Calculated properties

anatase titania (space group #141), (N_O–N_O) defect complex, charge +1, spin 1/2, about Cs symmetry, nucleus: Ti with 5 O at 1.93 to 2.01 Å and 1 N at 2.05 Å, 2.05 Å from the atom with the most spin | r2SCAN on HSE06 geometries (remark: hardly checked against measurements for such a metal; this charge is never the stable one; the orbital term is left out, and may be large; in a test radical the isotropic part was over 25% off the all-electron value) | dipolar hyperfine constant T for ⁴⁷Ti (A∥ = a_iso + 2T) 2.59 MHz
4H-silicon carbide, (Ti_Si–N_C) defect complex, 4H polytype, charge 0, spin 1/2, on the hexagonal site of C and the quasi-cubic site of Si, about Cs symmetry, nucleus: Ti with 3 C at 2.01 to 2.13 Å and 1 N at 2.11 Å, part of the defect and with the most spin | PBEsol on HSE06 geometries (remark: transition-metal guests' couplings missed their lab check; the orbital term is left out, and may be large) | dipolar hyperfine constant T for ⁴⁷Ti (A∥ = a_iso + 2T) 9.29 MHz